Calculated properties

## a-InGaZnO4 with interstitial O, mean over sites
HISS results
remark: a learned potential made the glass; not checked against measurements; it may sooner change its charge at most sites; a lower hop is often missed
lowest single-hop barrier (charge 0, the O-O bond passes to another pair of O): 1.64 eV